Simulation summary

* Be4IrAl (F-43m): DFT (r2SCAN) (remark: without LO-TO splitting) highest zone-center phonon frequency 821 cm⁻¹
* Mg$_4$MnSe$_2$Te$_3$ (Imm2): PET-OMat-S (machine-learned potential) (remark: not the ground state) volume 30.8 Å³ per atom
* MgZn5Se6 (P3m1): hybrid DFT (HSE06) calculated smallest direct gap 2.555 eV
* PdNiGa$_2$ (P4/mmm): DFT-PBEsol elastic Debye temperature 289.1 K